Simulation summary

Compound	Space group	Case	Theory	Remark	κph at 300 K for a 20 nm phonon-boundary scattering length [W/(m K)]	κph at 300 K for a 100 nm phonon-boundary scattering length [W/(m K)]	κph at 300 K for a 1000 nm phonon-boundary scattering length [W/(m K)]
3C-SiC	F-43m	interstitial Au, charge +1, no free-carrier scattering, 1e20 defects/cm³	r²SCAN + T-matrix and Boltzmann transport	this method missed its lab check on dopants that give free carriers; the defect's scattering is probably a little low	26.0	51.6	77.5
zinc blende Ge0.5Si0.5	-	W_Ge defect, ordered model, neutral, 2 unpaired electrons, 1e20 defects/cm³	PBEsol (partly with r²SCAN force constants) + T-matrix and Boltzmann transport	the same calculation in r2SCAN missed its lab check; leaves out scattering by the defect's spin or reorientation; from a small supercell, whose images affect the defect strongly; the real, disordered material conducts heat much less well	6.73	12.6	20.6